First-principles data

crystal & symmetry & functional & result \\
\hline
Sr2P2Se6 & R-3 & r2SCAN+rVV10 shifted to the HSE06 gap & refractive index at 589 nm (across c) 2.72; refractive index at 589 nm (along c) 2.34 \\
Cs2RbBiCl6 & P2_1/c & r2SCAN shifted to the HSE06 gap with spin–orbit coupling & refractive index at 589 nm (at 23° from a) 1.81; refractive index at 589 nm (at 11° from c) 1.82; refractive index at 589 nm (along b) 1.82 \\